First-principles data

With SOGGA, we obtain for a neutral Al vacancy (site 3 of 6) in Al3As2Sb in P1 (24-atom cell, from the pure elements) (remark: doubtful) a ΔE_f of 2.84 eV.
With mBEEF, we obtain for a (100)-oriented surface of CoHfSi in I4/mmm (7.4 Å slab) (remark: doubtful: it includes the strain energy of another functional's geometry) a surface energy γ of 2.53 J m⁻².
With HSE06, we obtain for a (10-10)-oriented surface of Ag2Pt3 in P-3m1 (9.5 Å slab) a density of states N(E) averaged over approximately E_F ± 0.2 eV of 0.515 states/eV per atom.
Calculations on Li5NBr2 in Immm with optB88-vdW (remark: doubtful: it includes the strain energy of another functional's geometry) yield a formation enthalpy of -1.23 eV/atom.
With TASK, we obtain for the point defect Pb_Ag in Ag2F6Mn in C2/m (1/6 substitution) a total magnetic moment per cell of 10 μB and a largest single-site spin moment (m_max) of 3.468 μB.
Calculations on a (11-20)-oriented surface of AcF6Ga in R-3m (7.1 Å slab) with GAM yield an ionisation energy of 9.10 eV.
With PET-MAD-S 1.6 (machine-learned potential), we obtain for the point defect Cd_Ag in AgPt3 in I4/mmm (1/8 substitution) a substitution energy E_sub of -0.82 eV.
Calculations on the point defect Pt_Co in CoIrMgZr in F-43m (1/8 substitution) with LDA (remark: doubtful) yield a total magnetic moment per cell of 0.013 μB.